Calculated properties

When an isolated slab of 10 cation layers cleaved from bulk rutile TiO2 (P42/mnm) along the (001) plane (2×2 cell (84 Å²), 2 O on each side, each exchanged for 2 Cl) is calculated with LDA on r2SCAN+rVV10 geometries (remark: not checked against measurements), the surface energy σ (mean of both faces, relative to the crystal and free HCl and H2O at 0 K) is 0.9 J m⁻², the substitution energy per O replaced with 2 Cl, relative to the clean slab, with HCl as reactant and H2O as by-product (negative if exothermic) is -1.808 eV and the vacuum-level difference ΔE_vac between the two sides (absolute value) is 0.01 eV.
We ran DFT-r2SCAN on a Ga atom (bonded to 4 O; 3.07 Å from the defect) at interstitial H (charge +1; as a hydroxyl; nearest metals Ga at 2.5 Å, Ga at 2.6 Å, Ga at 2.7 Å, Zn at 2.9 Å and Ga at 2.9 Å) in a-Ga-Zn-O (cation ratio Ga:Zn = 2:1) (remark: such values missed their lab check; a learned potential made the glass; includes a lasting rearrangement of the glass; the sign means little, as η is near 1) and found that its ⁷¹Ga C_Q is 9.8 MHz and its electric-field-gradient (EFG) asymmetry η is 0.96.